formula & system & functional & remark & energy relative to the unstrained cell [meV/atom] \\
\hline
As & two-dimensional structure, both in-plane lattice constants changed by -1% & LDA & doubtful & 2.434 \\